First-principles data

Calculations on the H–In complex (H_i–In_Hf) in monoclinic hafnium oxide with HSE06 (remark: the host may rearrange around In_Hf(+1)) yield an E_bind for Fermi level at the host's own trapped hole's level (positive if bound) of 0.05 eV.